HSE06 gives W<sub>5</sub>Mo in P-3m1 a computed energy gap of 0.00 eV.

HSE06 gives Li<sub>3</sub>Te<sub>2</sub> in P-3m1 a cell volume per atom of 23.1 Å^3/atom.

r²SCAN gives Rb<sub>6</sub>Cl<sub>2</sub>I<sub>3</sub>Br in C2 a mean high-frequency relative permittivity of 2.492 and a polarization-averaged long-wavelength refractive index of 1.579.

SevenNet-l3i5 (machine-learned potential) gives MnIr2 in Cmmm (+2.4% uniaxial strain along [010]) a softest optical mode frequency at q = 0 (negative if unstable) of 79.00 cm^-1.